Calculated properties

At the r²SCAN level, an O atom (bonded to 3 Ga; 3.76 Å from the defect) at interstitial H (charge +1; as a hydroxyl; nearest metals Ga at 2.5 Å, Zn at 2.6 Å, Zn at 2.7 Å, Ga at 2.8 Å and Zn at 3.0 Å) in amorphous Ga-Zn oxide (Ga:Zn = 1:2) (remark: such values missed their lab check; a learned potential made the glass; includes a lasting rearrangement of the glass) shows a NQCC C_Q for ¹⁷O of 4.88 MHz and a quadrupolar asymmetry of 0.17.

According to r2SCAN on HSE06 geometries, In on Hf's site next to Zr on Hf's site in monoclinic HfO2 [P21/c] (charge 0, spin 1/2, about C1 symmetry, nucleus: Zr with 7 O at 2.02 to 2.27 Å, part of the defect, 3.87 Å from the atom with the most spin) (remark: the isotropic part is numerically unsure by about 3 MHz; the isotropic part lacks core polarization; in a test radical the isotropic part was over 25% off the all-electron value) has a ⁹¹Zr Fermi contact term A$_{iso}$ of 0.42 MHz.